Simulation summary

HgNpSnI6 (P312)
functional: r2SCAN+rVV10
electron effective mass mn* (density of states): 7.6 m₀
effective conduction band density of states (300 K): 5.2e+20 cm⁻³
energy separation to the next conduction band of the same spin: 0.03 eV
hole eff. mass: 1.4 m₀
mh* (DOS): 1.2 m₀
effective valence band density of states (300 K): 3.4e+19 cm⁻³

TaVW14 (Cmmm)
functional: r²SCAN
Ta-5d N(EF) per eV per Ta atom: 0.23
V-3d N(EF) per eV per V atom: 0.47
W-5d N(EF) per eV per W atom: 0.28

La3Zn2Ga3 (Cmcm)
functional: r²SCAN
unscreened Drude plasma frequency ħω_p: 1.60 eV
lowest principal unscreened plasma frequency: 1.40 eV
energy of the lowest-lying plasmon: 12.69 eV
solar absorptance of an opaque sample: 42 %
T_vis of a 10 nm film: 18 %
spectral width of the hyperbolic regime: 0.00 eV

In3AsP2 (Cc)
functional: r2SCAN+rVV10
elastic constant C44: 28.2 GPa
elastic constant C55: 28.0 GPa
elastic constant C66: 35.7 GPa
elastic constant C15: 10.7 GPa
elastic constant C25: -10.6 GPa
elastic constant C35: 0.0 GPa

La2Mg4CoIr (Amm2)
functional: r²SCAN
ρ × λ (worst axis): 45.2 ×10⁻¹⁶ Ω m²

WFePd4 (P4/mmm)
functional: r²SCAN
W 5d orbital occupancy per atom: 4.8
occupied W 5d band centre relative to EF: -3.03 eV
Fe 3d orbital occupancy per atom: 6.5
occupied Fe 3d band centre relative to EF: -3.53 eV
Pd 4d orbital occupancy per atom: 9.3
occupied Pd 4d band centre relative to EF: -3.29 eV

PtSnGe (F-43m)
functional: r²SCAN
volume: 20.5 Å^3/atom

KGdS2 (R-3m)
functional: r2SCAN+rVV10
Pugh's ductility index (B/G): 1.55
speed of sound (longitudinal): 4.63 km s⁻¹
transverse wave speed cT: 2.73 km s⁻¹
average acoustic velocity: 3.02 km s⁻¹
θ_Debye: 303 K
κph,min: 0.64 W/mK

YRuAl (Pnma)
functional: r²SCAN
Y 4d orbital occupancy per atom: 2.0
occupied Y 4d band centre relative to EF: -2.37 eV
Ru 4d orbital occupancy per atom: 7.7
occupied Ru 4d band centre relative to EF: -1.94 eV
Al 3p orbital occupancy per atom: 2.0
occupied Al 3p band centre relative to EF: -2.94 eV

LaYZnGa (F-43m)
functional: r²SCAN
dNN(La–Ga): 3.18 Å
dNN(La–Zn): 3.18 Å
dNN(Y–Zn): 3.18 Å

ZrCoPtIn (F-43m)
functional: r²SCAN
rigidity modulus: 63.1 GPa
modulus of elasticity: 167 GPa
Poisson ratio: 0.33
theoretical density: 11.2 g/cm3
bulk modulus B: 161 GPa
elastic anisotropy (universal index): 1.4

PuIrH3 (P-1)
functional: HSE06
calculated smallest direct band-gap energy Eg,dir: 0.81 eV

SrCrAsO6 (P312)
functional: r2SCAN+U
average chromium spin moment with its induced spin polarisation included: 1 Bohr magnetons

Pd2Pt3Al3 (Immm)
functional: r²SCAN
enthalpy of formation: -0.87 eV/atom

K6SbO5Br (F-43m)
functional: r2SCAN with spin–orbit coupling
VB spin splitting: 0.00 meV
spin splitting of the conduction band: 0.00 meV

NaCuSnO3 (Pnma)
functional: r²SCAN
dNN(Cu–O): 1.83 Å
dNN(Sn–O): 1.97 Å
dNN(Na–O): 2.25 Å

TlBCl4 (P-421c)
functional: r2SCAN+rVV10
calculated smallest direct band-gap energy Eg,dir: 5.05 eV
calculated E_gap with SO coupling: 4.55 eV

K2GePoO6 (R3)
functional: r²SCAN
EFG tensor eigenvalue Vzz for Ge: -0.049 ×10²¹ V/m²
Ge quadrupolar asymmetry parameter ηQ: 0.00
magnitude of the Ge quadrupole coupling constant: 0.230 MHz
position of the highest-frequency peak in the germanium NQR spectrum: 0.038 MHz
EFG tensor eigenvalue Vzz for Po: 5.71 ×10²¹ V/m²
Po quadrupolar asymmetry parameter ηQ: 0.00

Y3AsTe3 (P63/m)
functional: r2SCAN+rVV10
elastic constant C11: 57.1 GPa
elastic constant C12: 20.1 GPa
elastic constant C13: 18.1 GPa
elastic constant C33: 87.7 GPa
elastic constant C44: 18.9 GPa

CoPdZn2 (P4/mmm)
functional: r²SCAN
maximum integrated spin magnetization within an atomic sphere: 1.73 Bohr magnetons

C16H12CoN2O4 (Cc)
functional: r2SCAN+rVV10
E_above_hull: 224 meV atom⁻¹
E_coh: 5.28 eV/atom
theoretical density: 1.60 g/cm3

SrScAsO (Pmc21)
functional: r²SCAN
calculated V(∂Eg^dir/∂V): -1.14 eV
bulk modulus B: 49.0 GPa

Mg2Pt2Ge (C2/c)
functional: r²SCAN
lightness (L*): 78
CIELAB a*: 2
CIELAB b*: 4
CIELAB chroma C*: 5

TiTa5C6 (C2/m)
functional: r²SCAN
mean Bader effective charge QB of Ti: 1.76 e
mean Bader effective charge QB of Ta: 2.02 e
mean Bader effective charge QB of C: -1.98 e

Mn2O(PO4) (P-1)
functional: HSE06
calculated bandgap: 1.81 eV

Ba2Pt6InSi (C2/m)
functional: r²SCAN
EFG tensor eigenvalue Vzz for Ba: 3.43 ×10²¹ V/m²
Ba quadrupolar asymmetry parameter ηQ: 0.38
magnitude of the Ba quadrupole coupling constant: 19.6 MHz
position of the highest-frequency peak in the barium NQR spectrum: 10.0 MHz
EFG tensor eigenvalue Vzz for In: -22.4 ×10²¹ V/m²
In quadrupolar asymmetry parameter ηQ: 0.30

Na2Ag3F8 (P-1)
functional: r²SCAN
magnetic moment: 0.00 μB per atom

C13H16N2O5 (P-1)
functional: r2SCAN+rVV10
N 2p orbital occupancy per atom: 2.8
band center ε_2p − E_VBM of occupied N states: -6.75 eV

Ba3Tm4O9 (R32)
functional: r2SCAN shifted to the HSE06 gap
remark: 4f levels left out
direct absorption edge (α = 1 μm⁻¹): 4.93 eV
calculated absorption onset relative to the band gap: 0.15 eV
direct absorption edge (α = 10 μm⁻¹): 5.16 eV
optical absorption coefficient for vertical transitions at a wavelength of 589 nm: 0.00 per μm
ideal PCE at 0.5 μm absorber thickness (direct transitions only): 0.0 %

YIn2AlSe6 (C2/c)
functional: r2SCAN+rVV10
mean atoms-in-molecules (AIM) basin volume for Y: 15.8 Å^3
mean atoms-in-molecules (AIM) basin volume for In: 19.4 Å^3
mean atoms-in-molecules (AIM) basin volume for Al: 6.7 Å^3
mean atoms-in-molecules (AIM) basin volume for Se: 36.3 Å^3

GdAuAl4Ge2 (R-3m)
functional: r²SCAN
μ0M: 0.52 T
spin polarization P at the Fermi energy: 6 %

C18H14N2O4S (P-1)
functional: r2SCAN+rVV10
calculated smallest direct band-gap energy Eg,dir: 3.23 eV